Simulation summary

Within transition-state theory on rev-vdW-DF2//r2SCAN+rVV10, the reaction MoOF3* + H2 → MoHF3(OH)* on disordered RuO2 layer on Ru(0001), with 3.8 OH per nm² (a model of ruthenium's native oxide), carrying the product of O-H* + MoOF4 → O-MoOF3* + HF (1.57 nm² cell, gas at 10 Pa) (remark: not checked against measurements; its electronic state is in doubt; one patch of a glass that a learned potential made; the product can fall back, so it assumes a further step that takes 1 s; with estimated vibrations) is found to have a log10 of the net rate per site in s⁻¹, ignoring competing reactions (150 °C) of -24.5, a log10 of the net rate per site in s⁻¹, ignoring competing reactions (250 °C) of -22.1, a log10 of the net rate per site in s⁻¹, ignoring competing reactions (350 °C) of -20.4 and a log10 of the net rate per site in s⁻¹, ignoring competing reactions (450 °C) of -19.2. The reaction [C6H5N]H* + InCp → [C6H5N]In* + CpH (InCp = (cyclopentadienyl)indium) at a full inhibitor layer of aniline (bound by aniline → C6H6N* + ½ H2; 2.6 per nm²) on bare molybdenum(110) (1.54 nm² cell, gas at 10 Pa) was studied in transition-state theory on rev-vdW-DF2//r2SCAN+rVV10 (remark: not checked against measurements; an unconfirmed saddle; with estimated vibrations), where its log10 of the net rate per site in s⁻¹, ignoring competing reactions (150 °C) equals -12.9, its log10 of the net rate per site in s⁻¹, ignoring competing reactions (250 °C) equals -10.5 and its log10 of the net rate per site in s⁻¹, ignoring competing reactions (350 °C) equals -8.8. The reaction Ru(EtCp)2 → C14H17Ru* + H* (by C-H scission, on the surface's metal atoms; Ru(EtCp)2 = bis(ethylcyclopentadienyl)ruthenium) at a full inhibitor layer of (dimethylamino)trimethylsilane (bound by SiMe3(NMe2) → SiC3H9* + C2H6N*; 1.1 per nm²) on Ru(0001) surface covered by a quarter monolayer of oxygen on hcp sites in a (2×2) pattern (1.76 nm² cell, gas at 10 Pa) was studied in transition-state theory on r2SCAN+rVV10 (remark: not checked against measurements; assumes that the H is carried off; the inhibitors move aside, over an unknown barrier; with estimated vibrations), where its log10 of the net rate per site in s⁻¹, ignoring competing reactions (150 °C) equals 0.1, its log10 of the net rate per site in s⁻¹, ignoring competing reactions (250 °C) equals 0.0 and its log10 of the net rate per site in s⁻¹, ignoring competing reactions (350 °C) equals 0.0. Within transition-state theory on r2SCAN+rVV10, the reaction SiH2I2 → SiH2I* + I* at a full inhibitor layer of butanethiol (bound by BuSH → C4H9S* + ½ H2; 6.1 per nm²), less one molecule per cell, on bare tungsten(110) (1.48 nm² cell, gas at 10 Pa) (remark: not checked against measurements; a product has no bond to the surface, and might desorb; from a constrained structure, not a true saddle; other bonds change too; the inhibitors move aside, over an unknown barrier; the reference layer relaxed to a lower form; the top may be a constrained point on the way into the layer; with estimated vibrations) is found to have a log10 of the net rate per site in s⁻¹, ignoring competing reactions (250 °C) of -2.0, a log10 of the net rate per site in s⁻¹, ignoring competing reactions (400 °C) of -1.7 and a log10 of the net rate per site in s⁻¹, ignoring competing reactions (550 °C) of -1.5. Within transition-state theory on ωB97M-V//r2SCAN+rVV10, the reaction MoH2(C5H5)* + H2 → MoH3(C5H5)* + H* (with that H on an atom that held the fragment) on methylated amorphous SiO2 (a model of SiOCH), with 2.8 Si-CH3 and 1.4 OH per nm², carrying the product of O-H* + MoCp2H2 → O-MoH2(C5H5)* + CpH (1.45 nm² cell, gas at 10 Pa) (remark: not checked against measurements; one patch of a glass that a learned potential made; the product can fall back, so it assumes a further step that takes 1 s; the slab may have a lower form; with estimated vibrations) is found to have a log10 of the net rate per site in s⁻¹, ignoring competing reactions (150 °C) of -23.4, a log10 of the net rate per site in s⁻¹, ignoring competing reactions (250 °C) of -21.1, a log10 of the net rate per site in s⁻¹, ignoring competing reactions (350 °C) of -19.6 and a log10 of the net rate per site in s⁻¹, ignoring competing reactions (450 °C) of -18.5. Within transition-state theory on HSE06-D3(BJ)//r2SCAN+rVV10, the reaction O-H* + MoO2(acac)2 → O-MoO2(acac)* + Hacac (MoO2(acac)2 = bis(acetylacetonato)dioxomolybdenum) at a full inhibitor layer of acetic acid (bound by AcOH + OH* → C2H3O2* + H2O; 5.4 per nm²) on a-Al2O3 with an OH site density of 7.2 sites/nm² (1.11 nm² cell, gas at 10 Pa) (remark: not checked against measurements; crowded by its periodic images; one patch of a glass that a learned potential made; the inhibitors move aside, over an unknown barrier; the reference layer relaxed to a lower form; the slab has a lower form; with estimated vibrations) is found to have a log10 of the net rate per site in s⁻¹, ignoring competing reactions (150 °C) of -26.6, a log10 of the net rate per site in s⁻¹, ignoring competing reactions (250 °C) of -22.4 and a log10 of the net rate per site in s⁻¹, ignoring competing reactions (350 °C) of -19.5. The reaction Mo(CO)5* + H2 → Mo(CO)4(H2)* + CO on wurtzite CoO(0001) with 5.7 bridging OH per nm² (a model of cobalt's native oxide), carrying the product of Mo(CO)6 → Mo(CO)5* + CO (1.40 nm² cell, gas at 10 Pa) was studied in transition-state theory on r2SCAN+rVV10 (remark: not checked against measurements; a lower path may exist; the ligand could probably leave far faster unaided), where its log10 of the net rate per site in s⁻¹, ignoring competing reactions (150 °C) equals -7.0, its log10 of the net rate per site in s⁻¹, ignoring competing reactions (250 °C) equals -4.5, its log10 of the net rate per site in s⁻¹, ignoring competing reactions (350 °C) equals -2.7 and its log10 of the net rate per site in s⁻¹, ignoring competing reactions (450 °C) equals -1.5. Within transition-state theory on optB88-vdW//r2SCAN+rVV10, the reaction [C4H9O3P]H* + MoCl5 → [C4H9O3P]MoCl4* + HCl at a full inhibitor layer of butylphosphonic acid (bound by BuPO3H2 → PC4H10O3* + ½ H2; 5.2 per nm²), less one molecule per cell, on bare cubic TaN(100), distorted (1.54 nm² cell, gas at 10 Pa) (remark: not checked against measurements; a structure isn't fully relaxed; an upper limit; each molecule is taken to wait as the bound ion; from a constrained structure, not a true saddle; its electronic state is in doubt; the adsorbed precursor is ionized, so this holds only at about one per cell; the final products' energy is unknown; the ideal slab's distortion is peculiar to this cell; the reference layer relaxed to a lower form; the true top may be higher; with estimated vibrations) is found to have a log10 of the net rate per site in s⁻¹, ignoring competing reactions (250 °C) of -14.5, a log10 of the net rate per site in s⁻¹, ignoring competing reactions (400 °C) of -9.0 and a log10 of the net rate per site in s⁻¹, ignoring competing reactions (550 °C) of -5.6. Within transition-state theory on rev-vdW-DF2//r2SCAN+rVV10, the reaction HfCl4 → HfCl3* + Cl* at a full inhibitor layer of (dimethylamino)trimethylsilane (bound by SiMe3(NMe2) → SiC5H14N* + H*; 2.7 per nm²) on clean CoSi2(111) surface with Si-Co-Si trilayer termination (1.10 nm² cell, gas at 10 Pa) (remark: not checked against measurements; a surface atom is drawn up, over an unknown barrier; from a constrained structure, not a true saddle; the product can fall back, so it assumes a further step that takes 1 s; the top may be a constrained point on the way into the layer; with estimated vibrations) is found to have a log10 of the net rate per site in s⁻¹, ignoring competing reactions (150 °C) of -19.2, a log10 of the net rate per site in s⁻¹, ignoring competing reactions (250 °C) of -17.7 and a log10 of the net rate per site in s⁻¹, ignoring competing reactions (350 °C) of -17.0. Within transition-state theory on optB88-vdW//r2SCAN+rVV10, the reaction Ru(chd)(CO)3 → Ru(chd)(CO)2* + CO* (Ru(chd)(CO)3 = tricarbonyl(1,3-cyclohexadiene)ruthenium) on bare cobalt(0001) (0.84 nm² cell, gas at 10 Pa) (remark: r2SCAN+rVV10 missed its lab check on sticking probabilities; a lower path may exist; a structure isn't fully relaxed) is found to have a log10 of the net rate per site in s⁻¹, ignoring competing reactions (150 °C) of 4.2, a log10 of the net rate per site in s⁻¹, ignoring competing reactions (250 °C) of 4.2, a log10 of the net rate per site in s⁻¹, ignoring competing reactions (350 °C) of 4.1 and a log10 of the net rate per site in s⁻¹, ignoring competing reactions (450 °C) of 4.1. Within transition-state theory on HSE06-D3(BJ)//r2SCAN+rVV10, the reaction O-H* + Hf(OtBu)4 → O-Hf(OtBu)3* + tBuOH (Hf(OtBu)4 = tetrakis(tert-butoxo)hafnium) on amorphous Si2N2O with 1.7 NH2, 3.4 OH and 3.4 NH per nm² (1.18 nm² cell, gas at 10 Pa) (remark: r2SCAN+rVV10 missed its lab check on sticking probabilities; a lower, reacted state exists; crowded by its periodic images; its edge-sharing tetrahedra may be unusually reactive; one patch of a glass that a learned potential made; the slab has a lower form) is found to have a log10 of the net rate per site in s⁻¹, ignoring competing reactions (150 °C) of 4.1, a log10 of the net rate per site in s⁻¹, ignoring competing reactions (250 °C) of 3.4, a log10 of the net rate per site in s⁻¹, ignoring competing reactions (350 °C) of 1.9 and a log10 of the net rate per site in s⁻¹, ignoring competing reactions (450 °C) of 0.9. Within transition-state theory on optB88-vdW//r2SCAN+rVV10, the reaction C5H13O2Si* + H2O → C5H14O3Si + H* at a full inhibitor layer of trimethoxy(propyl)silane (bound by Si(nPr)(OMe)3 + H* → SiC5H13O2* + CH4O; 2.0 per nm²) on amorphous WO3 with 4.1 OH per nm² (a model of tungsten's native oxide) (1.46 nm² cell, gas at 10 Pa) (remark: r2SCAN+rVV10 missed its lab check on layers' densities and losses; one patch of a glass that a learned potential made) is found to have a log10 of the net rate per site in s⁻¹, ignoring competing reactions (150 °C) of -8.2, a log10 of the net rate per site in s⁻¹, ignoring competing reactions (250 °C) of -6.6, a log10 of the net rate per site in s⁻¹, ignoring competing reactions (350 °C) of -5.5 and a log10 of the net rate per site in s⁻¹, ignoring competing reactions (450 °C) of -4.7.